{"formula": "ordered YSn0.5Si0.5", "sg": "P21/m, No. 11", "xc": "DFT (r2SCAN)", "mean interband ε2 from 800 to 2500 nm": 18}